Computed values

When the rhombohedral InAl3N4(11-20) surface (space group R3m) (d_slab = 8.0 Å) is calculated with HSEsol+SOC, the EA is 3.53 eV.
When the monoclinic AgGaTe2(010) surface (space group P21/c) (d_slab = 4.1 Å) is calculated with SOGGA, the EA is 3.58 eV.
When the monoclinic LiSnBr3(010) surface (space group P21/m) (d_slab = 4.3 Å) is calculated with PBEsol, the EA is 2.96 eV.
When a sheet of LiH2N is calculated with r²SCAN, the EA is 1.11 eV.
We ran vdW-DF on the rhombohedral Sr2ScBiO6(11-20) surface (space group R-3) (d_slab = 11.6 Å) and found that its EA is 4.37 eV.
When the monoclinic Sn3Ge2Si(010) surface (space group Cm) (8.6 Å thick hydrogen-passivated film) is calculated with LDA, the EA is 3.82 eV.
Experiment gives CuInS2 (chalcopyrite, I-42d) an electron affinity of 4.04 eV. We ran r²SCAN on the rhombohedral CuInS2(11-20) surface (space group R3m) (d_slab = 3.9 Å) and found that its EA is 3.84 eV.
When the cubic KSbF6(001) surface (space group Fm-3m) (d_slab = 4.5 Å) is calculated with PBEsol+D3(BJ), the EA is 4.23 eV.
We ran HSE06 on the (010) surface of Li3NbO4 (space group Pmn21) (11.2 Å film) and found that its EA is 0.88 eV.
Measurements on AlAs (F-43m) find an electron affinity of 3.5 eV (approximate value). When the zinc-blende AlAs(110) surface (space group F-43m) (d_slab = 12.1 Å) is calculated with PBEsol, the EA is 4.45 eV.
We ran HSE06 on the monoclinic Bi3GaO6(001) surface (space group P21/c) (d_slab = 12.2 Å) (remark: doubtful: the cells may differ in a second way, such as a distortion that only some of them made, so their differences needn't come from the stated change) and found that its EA is 2.23 eV.
We ran HISS on the rhombohedral CoRhF6(11-20) surface (space group R-3) (d_slab = 5.0 Å) (remark: doubtful: this k-mesh is coarse for a metal) and found that its EA is 6.58 eV.
We ran r2SCAN+D4 on the monoclinic La2Si2O7(110) surface (space group C2/m) (d_slab = 17.0 Å) and found that its EA is 1.02 eV.
When a free-standing 2D crystal of GeSb2Te4 is calculated with PBEsol (remark: doubtful), the EA is 4.70 eV.
When the (010) surface of CdZn4Se4Te (space group Imm2) (8.2 Å film) is calculated with EV93, the EA is 3.29 eV.
We ran LDA on the tetragonal Cd3Zn2SeTe4(100) surface (space group I-4m2) (d_slab = 8.8 Å) and found that its EA is 4.11 eV.
When the (11-20) surface of SrCuAs (space group P-6m2) (8.3 Å film) is calculated with vdW-DF2, the EA is 3.51 eV.
We ran r2SCAN+D3(BJ) on the trigonal Cd2HgSe2Te(11-20) surface (space group P3m1) (d_slab = 4.4 Å) and found that its EA is 3.63 eV.
When a free-standing 2D crystal of Pt4S3Se5 is calculated with HSE06 (remark: doubtful), the EA is 4.00 eV.
When the monoclinic Ba2CoB2O6(100) surface (space group C2/m) (d_slab = 4.2 Å) is calculated with r2SCAN+rVV10 (remark: not the ground state), the EA is 1.58 eV.
We ran r2SCAN+D3(BJ) on a free-standing 2D crystal of monoclinic InSiS3 (space group C2/m) (1-layer-thick film) and found that its EA is 4.29 eV.
We ran vdW-DF-cx on the orthorhombic AgBiSF2(110) surface (space group Cmcm) (d_slab = 11.0 Å) and found that its EA is 3.36 eV.
When the monoclinic Ba2PdPH(010) surface (space group P21/m) (d_slab = 4.4 Å) is calculated with LDA, the EA is 1.72 eV.
When the (100) surface of CdZn2STe2 (space group I-4m2) (4.2 Å film) is calculated with HSE06, the EA is 3.14 eV.